{"compound": "silicon-I", "system": "gallium-vacancy complex, charge 0, spin 1/2, about Cs symmetry, nucleus: Si with 4 Si at 2.36 Å, 5.92 Å from the atom with the most spin", "method": "DD-PBE0 on HSE06 geometries", "local spin population from Voronoi analysis [electrons]": 0.013}